DFT results

When the (100) surface of Cd4HgO5 (C2/m) (19.3 Å film) is calculated with optPBE-vdW, the near-Fermi-level density of states (DOS, window half-width ≈ 0.2 eV) is 0.087 states/eV per atom. When the (110) surface of Sc2HfIr3 (P4/mmm, No. 123) (4.4 Å slab) is calculated with DFT-PBEsol (remark: doubtful), the near-Fermi-level density of states (DOS, window half-width ≈ 0.2 eV) is 0.609 states/eV per atom.